1. BaSr2Cl6 in No. 139: r²SCAN modulus of rigidity 14 GPa, Young's modulus E 37 GPa
2. LaPtSn in No. 109: r²SCAN modulus of rigidity 19 GPa, Young's modulus E 54 GPa